W2Mo (I4/mmm) / GGA-PBE / volume 16 Å3/atom